First-principles data

WSn₂O₄ (Pbam) by r²SCAN+rVV10 => E_f -1.70 eV per atom
Fe₄MnKO₈ (P2₁/c) by r²SCAN+U => E_f -1.73 eV per atom
TiLa₃LiO₇ (P2₁) by DFT (r2SCAN) => E_f -3.46 eV per atom
Sn₂MgY₃ (P2₁/m) by DFT (r2SCAN) => E_f -0.68 eV per atom
BiSnAu₃Cs₂ (R3m) by DFT (r2SCAN) => E_f -0.30 eV per atom
NiGe₄ (P3̄m1) by DFT (r2SCAN) => E_f -0.05 eV per atom
VO(OH) (vanadium(III) oxyhydroxide) (Pc) by r²SCAN+U => E_f -2.00 eV per atom
GaHg₂AgS₄ (I4̄) by DFT (r2SCAN) => E_f -0.41 eV per atom
MnCu₃O₄ (C2/m) by r²SCAN+U => E_f -1.15 eV per atom
Ru₂CuOI₆ (P2/c) by r²SCAN+rVV10 => E_f -0.26 eV per atom
Y₇TbH₁₆ (Fm3̄m) by DFT (r2SCAN) => E_f -0.80 eV per atom
NiFeMn₃Si₅ (P2₁2₁2₁) by DFT (r2SCAN) => E_f -0.34 eV per atom
FeScTiO5 (P21/c) by r²SCAN+U => E_f -2.95 eV per atom
MoCo₂LiN₄ (I4̄2m) by DFT (r2SCAN) => E_f -0.23 eV per atom
NbGaSbO₅ (C2/c) by r²SCAN+rVV10 => E_f -2.21 eV per atom
TiNiYS₅ (P1) by r²SCAN+rVV10 => E_f -1.37 eV per atom